Q: What does r2SCAN meta-GGA give for the (001) surface of Ba2AuSe [Cmcm] (11.8 Å film)?
A: The average nearest-neighbour interatomic distance is 3.144 Å, the film thickness t from the outermost nuclear positions is 9.767 Å and the minimum nearest-neighbour distance is 2.934 Å.

Q: What does HSE06 hybrid DFT give for tetragonal Cl3 Fr1 Tl2(100) [#139] (7.0 Å film)?
A: The average nearest-neighbour interatomic distance is 3.218 Å, the film thickness t from the outermost nuclear positions is 4.874 Å and the minimum nearest-neighbour distance is 3.103 Å.